Relaxed structures from a DFT study of cleavage through a sheet of Hf on Mo sites in the (001) plane of MoSi2 (I4/mmm); C11b structure, 2.44 Hf per nm² or 1 per 4 primitive cells of the plane, neutral cell, cut between atomic planes 1.33 Å apart, with Si outermost on both sides

They can include metastable forms, forms that only their symmetry keeps from distorting, and reference structures, such as a clean host or a free molecule. Many lattices were held, and may come from another functional. Learned potentials proposed many of the starting structures, and made any amorphous part.

A slab (1 Hf, 11 Mo and 24 Si atoms), relaxed in r2SCAN with the first 12 atoms held:
36
Lattice="6.4041 0 0 0 6.4041 0 0 0 22.9" pbc="T T F"
Si 1.602 1.6 10.159
Si 4.804 1.6 10.159
Si 1.602 4.802 10.159
Si 4.804 4.802 10.159
Mo 0.001 3.201 11.446
Mo 3.203 3.201 11.446
Mo 0.001 6.403 11.446
Mo 3.203 6.403 11.446
Si 1.602 1.6 12.734
Si 4.804 1.6 12.734
Si 1.602 4.802 12.734
Si 4.804 4.802 12.734
Si 3.205 0.001 6.353
Si 6.403 0.001 6.353
Si 3.205 3.199 6.353
Si 6.403 3.199 6.353
Mo 1.602 1.6 7.577
Mo 4.804 1.6 7.582
Mo 1.602 4.802 7.569
Mo 4.804 4.802 7.577
Si 0.004 3.204 8.843
Si 3.201 3.204 8.843
Si 0.004 6.401 8.843
Si 3.201 6.401 8.843
Si 3.21 0.006 14.067
Si 6.398 0.006 14.067
Si 3.21 3.194 14.067
Si 6.398 3.194 14.067
Mo 1.602 1.6 15.298
Mo 1.602 4.802 15.283
Mo 4.804 4.802 15.298
Hf 4.804 1.6 15.76
Si 0.149 3.349 16.62
Si 3.056 3.349 16.62
Si 0.149 6.256 16.62
Si 3.056 6.256 16.62

A periodic cell of the crystal with a sheet of the guest (HfMo11Si24), relaxed in r2SCAN with its height free:
{"group": "C2/m", "cell": {"a": 9.057, "b": 9.057, "c": 12.046, "beta": 100.83}, "sites": [["Hf", "2d", 0, 0.5, 0.5], ["Mo", "2c", 0, 0, 0.5], ["Mo", "4f", 0.25, 0.25, 0.5], ["Mo", "4i", 0.1653, 0, 0.165], ["Mo", "4i", 0.1672, 0.5, 0.165], ["Mo", "8j", 0.0837, 0.2491, 0.8349], ["Si", "4i", 0.0563, 0, 0.7254], ["Si", "4i", 0.0566, 0.5, 0.7261], ["Si", "4i", 0.1107, 0.5, 0.943], ["Si", "4i", 0.1111, 0, 0.9442], ["Si", "4i", 0.2169, 0, 0.3875], ["Si", "4i", 0.2268, 0.5, 0.3874], ["Si", "8j", 0.0282, 0.2449, 0.6125], ["Si", "8j", 0.1391, 0.2498, 0.0565], ["Si", "8j", 0.1937, 0.25, 0.2746]]}
